r²SCAN gives a (10-11) slab of La6Al7 [R-3m, no. 166] (5.0-Å-thick slab) a surface formation energy of 0.98 J/m^2.

r²SCAN gives the (11-20) surface of BaPd2Ge [R-3m] (13.1 Å film) a surface formation energy of 0.85 J/m^2.

PBEsol gives a (100) slab of TiTaMn [I4mm, no. 107] (10.6-Å-thick slab) a surface formation energy of 2.80 J/m^2.

r2SCAN+rVV10 gives a (110) slab of NbRh2Al [P4/mmm, no. 123] (8.1-Å-thick slab) (remark: doubtful: it includes the strain energy of another functional's geometry) a surface formation energy of 2.78 J/m^2.

HSE06 predicts that a (100) slab of Rb3O4F [I4/mmm, no. 139] (6.1-Å-thick slab) (remark: doubtful: it includes the strain energy of another functional's geometry) has a surface formation energy of 0.20 J/m^2.

PBEsol predicts that a (110) slab of ScHfRhCo [F-43m, no. 216] (6.7-Å-thick slab) has a surface formation energy of 1.81 J/m^2.

r2SCAN+rVV10+SOC gives a (11-20) slab of ZrAgAl [P-6m2, no. 187] (4.5-Å-thick slab) (remark: doubtful: it includes the strain energy of another functional's geometry) a surface formation energy of 1.80 J/m^2.

r²SCAN gives a (100) slab of Cs2GeF2Cl4 [I4/mmm, no. 139] (3.5-Å-thick slab) a surface formation energy of 0.16 J/m^2.

HSE06 predicts that a (001) slab of SrMg2Rh [Cmcm, no. 63] (8.0-Å-thick slab) (remark: doubtful: it includes the strain energy of another functional's geometry) has a surface formation energy of 0.74 J/m^2.

EAM (force field) predicts that a (001) slab of Fe3Ni8 [C2/m, no. 12] (8.6-Å-thick slab) has a surface formation energy of 2.00 J/m^2.

MACE-MPA-0 (machine-learned potential) gives a (110) slab of Heusler HoCu2In (4.6-Å-thick slab) a surface formation energy of 1.05 J/m^2.

HSE06 predicts that a (110) slab of Pt4PdZn5 [P4/mmm, no. 123] (8.0-Å-thick slab) (remark: doubtful: it includes the strain energy of another functional's geometry) has a surface formation energy of 1.66 J/m^2.

r²SCAN gives a (100) slab of Rh5Ge3 [Pbam, no. 55] (5.4-Å-thick slab) a surface formation energy of 1.66 J/m^2.

vdW-DF-cx gives the (10-10) surface of MgPdGa [P-62m] (8.5 Å film) (remark: doubtful: it includes the strain energy of another functional's geometry) a surface formation energy of 1.37 J/m^2.

PBEsol gives a (10-10) slab of ScAgSn [P63mc, no. 186] (11.8-Å-thick slab) a surface formation energy of 1.45 J/m^2.

r²SCAN gives the (100) surface of MgZn4Se5 [I-4] (13.5 Å film) a surface formation energy of 0.80 J/m^2.

BEEF-vdW predicts that a (100) slab of SrAgIn2Sn [I4mm, no. 107] (4.6-Å-thick slab) (remark: doubtful: it includes the strain energy of another functional's geometry) has a surface formation energy of 0.54 J/m^2.

MACE-MPA-0 (machine-learned potential) predicts that the (110) surface of Ir3PtGa4 [P4/mmm] (8.2 Å film) has a surface formation energy of 1.18 J/m^2.

PBEsol predicts that a (11-20) slab of CsPbTlCl6 [P312, no. 149] (7.2-Å-thick slab) has a surface formation energy of 0.09 J/m^2.

r²SCAN predicts that the (110) surface of Sc2Zr3C4 [C2/m] (12.5 Å film) has a surface formation energy of 2.89 J/m^2.

PBEsol predicts that a (100) slab of Ba2Y2Bi2S [I4/mmm, no. 139] (5.2-Å-thick slab) has a surface formation energy of 0.62 J/m^2.

LDA gives a (100) slab of zirconium monosulfide (ZrS) [P4/nmm, no. 129] (12.5-Å-thick slab) (remark: doubtful: it includes the strain energy of another functional's geometry) a surface formation energy of 1.59 J/m^2.

HSE06 gives a (001) slab of Hf2Ta2C3 [C2/m, no. 12] (10.6-Å-thick slab) (remark: doubtful: it includes the strain energy of another functional's geometry) a surface formation energy of 2.59 J/m^2.

PBEsol gives a (010) slab of FeCo3Pd3 [Imm2, no. 44] (5.3-Å-thick slab) a surface formation energy of 2.40 J/m^2.